DFT results

We ran r2SCAN+U+rVV10 on K2LiCrCl6 (potassium lithium chromium chloride) (space group No. 164) and found that its conduction-band effective mass parallel to the ab plane is 2.4 m_e.
When Yb6IrO12 (ytterbium iridium oxide) (space group No. 148) is calculated with r2SCAN shifted to the HSE06 gap, the calculated absorption edge offset above E_g is 0.13 eV, the absorption threshold for vertical transitions at α = 10 μm⁻¹ is 1.93 eV, the coefficient of direct absorption for 589 nm light is 22 per μm and the ideal PCE at 0.5 μm absorber thickness (direct transitions only) is 23.8 %.
When GdUH2I4 (space group P-6m2) is calculated with r2SCAN+rVV10, the shortest Gd–H bond length is 2.34 Å, the shortest U–H bond length is 2.34 Å, the shortest Gd–I bond length is 3.15 Å and the shortest U–I bond length is 3.21 Å.
When K4CoIr3S8 (potassium cobalt iridium sulfide) (space group No. 166) is calculated with r2SCAN shifted to the HSE06 gap, the calculated absorption edge offset above E_g is 0.11 eV, the absorption threshold for vertical transitions at α = 10 μm⁻¹ is 2.44 eV, the coefficient of direct absorption for 589 nm light is 1.5 per μm and the ideal PCE at 0.5 μm absorber thickness (direct transitions only) is 21.0 %.